Task: estimate the DFT-r2SCAN result for RbNaCd2P2 (P4mm) (on the lattice of RbNaMg2P2).
Answer: lowest q = 0 optical phonon frequency ν_opt (minus sign if imaginary) 74.35 1/cm

Q: What does DFT-r2SCAN give for Sc2TiN3 (I4/mmm)?
A: The electronic density of states near the Fermi level (within about 0.2 eV) is 0.220 states/eV per atom.

Task: estimate the DFT-PBEsol result for Ti3InO (Cmmm).
Answer: Θ_D (elastic) 397.4 K

Task: estimate the DFT-HSE06 result for ordered Cu2ZnSnSe3.5S0.5 (P1) (external pressure of 4.5 GPa).
Answer: calculated band gap 0.91 eV

Q: What does MACE-MPA-0 (machine-learned potential) give for Ca2PtGaO6 (R-3)?
A: The highest zone-center phonon frequency of the computed cell is 646.1 1/cm.

Task: estimate the DFT-PBEsol result for Sn5Si2C (P3m1).
Answer: elastic tensor component C33 128.7 GPa, elastic tensor component C44 24.00 GPa, VRH Poisson's ratio 0.300, longitudinal sound speed in the polycrystalline material 4.141 km s⁻¹, shear sound speed (polycrystalline) 2.212 km s⁻¹ and Θ_D (elastic) 248.9 K

Task: estimate the DFT-PBEsol result for Cs4TlI4Cl (I4) (-0.8% strain applied along the [100] axis).
Answer: average volume per atom 50.4 Å3/atom

Q: What does DFT (LDA) give for GeSi11 (P-4m2)?
A: The calculated band gap is 0.44 eV.

Task: estimate the DFT-HSE06 result for ordered AlP0.2As0.8 (R3m) (in the Ga5PAs4 lattice).
Answer: calculated band gap 2.05 eV

Task: estimate the SevenNet-l3i5 (machine-learned potential) result for TiPd7 (Fm-3m).
Answer: bulk modulus B 191 GPa

Task: estimate the optB88-vdW result for NbCu3 (I4/mmm).
Answer: calculated band gap 0.00 eV

Q: What does SG4 give for Sc5C (R-3m)?
A: The electronic density of states near the Fermi level (within about 0.2 eV) is 1.409 states/eV per atom.

Q: What does DFT-r2SCAN give for HfIrAgSn (I-4m2)?
A: The calculated minimum direct band gap is 1.057 eV.

Task: estimate the HISS+SOC result for ordered Hg0.5Cd0.5Se (R3m).
Answer: average volume per atom 28.5 Å3/atom

Q: What does DFT-PBEsol give for ordered SrBa0.5Ca0.5MgPAs (Cm)?
A: The average volume per atom is 27.2 Å3/atom.

Task: estimate the HISS result for NiAs-type SnCu (P63/mmc) (+2% biaxial strain in the (0001) plane, other dimensions held).
Answer: lowest q = 0 optical phonon frequency ν_opt (minus sign if imaginary) 87.07 1/cm

Task: estimate the PET-MAD-S 1.6 (machine-learned potential) result for Zn3Se2Te (Imm2) (remark: without LO-TO splitting).
Answer: maximum zone-center phonon frequency (no LO-TO splitting) 217 1/cm

Q: What does r2SCAN-L give for HfTa3Cr8 (P-4m2)?
A: The ΔE_f is -0.07 eV atom⁻¹.

Q: What does GAM give for Li2MgGeSe2S2 (C2)?
A: The mean clamped-ion dielectric constant is 4.525 and the directionally averaged long-wavelength refractive index is 2.127.

Task: estimate the vdW-DF3-opt1 result for V2In (I4/mmm).
Answer: lowest q = 0 optical phonon frequency ν_opt (minus sign if imaginary) 160.4 1/cm

Q: What does DFT-HSE06 give for omega-phase Ti (-1.2% strain applied along the [1-100] axis)?
A: The calculated band gap is 0.00 eV.
In the lab, unstrained Ti (hexagonal) shows a band gap of 0 eV (a metal, no gap).

Q: What does SevenNet-l3i5 (machine-learned potential) give for WTiSi2 (Imm2)?
A: The ΔE_f is -0.42 eV atom⁻¹.

Task: estimate the r2SCAN+D4 result for BeCd2Se3 (Cc).
Answer: calculated band gap 1.78 eV

Q: What does DFT-r2SCAN give for hexagonal Mn3Ge (under biaxial strain of -2.4% in the (11-20) plane)?
A: The magnetic moment is 2.49 μB/atom.
In the lab, unstrained Mn3Ge (D0_22, I4/mmm) shows a saturation moment per atom of 0.23 μB (298 K, composition Mn3.4Ge).

Task: estimate the DFT-r2SCAN result for Sc4Au3In (R-3m) (+2% biaxial strain in the (10-10) plane).
Answer: unit cell dimension a 4.798 angstrom, lattice parameter c 24.23 angstrom, calculated density 8.964 g cm⁻³, mean nearest-neighbour distance 2.881 angstrom, minimum distance from Sc to its nearest neighbors 2.842 angstrom and longest Sc bond length in the first coordination shell 3.685 angstrom

Task: estimate the HISS result for MgZr2N (C2/m) (remark: doubtful).
Answer: calculated band gap 0.00 eV

Task: estimate the DFT-PBEsol result for ScAgTe2 (P-3m1).
Answer: average volume per atom 25.1 Å3/atom

Task: estimate the DFT-PBEsol result for Nb4TiMo3 (P4/mmm).
Answer: electronic density of states near the Fermi level (within about 0.2 eV) 1.007 states/eV per atom

Task: estimate the MEAM (force field) result for hcp Ir (P63/mmc) (under biaxial strain of +2.4% in the (11-20) plane) (remark: without LO-TO splitting).
Answer: maximum zone-center phonon frequency (no LO-TO splitting) 246 1/cm

Q: What does rev-vdW-DF2 give for VPd2Pt (P4/mmm)?
A: The magnetic moment is 0.30 μB/atom.

Task: estimate the DFT-PBEsol result for Lu6N3S2O (C2/m) (remark: without LO-TO splitting).
Answer: maximum zone-center phonon frequency (no LO-TO splitting) 484 1/cm

Task: estimate the DFT (LDA) result for SnCuP (P-62m) (remark: doubtful: it includes the strain energy of another functional's geometry).
Answer: ΔE_f 0.16 eV atom⁻¹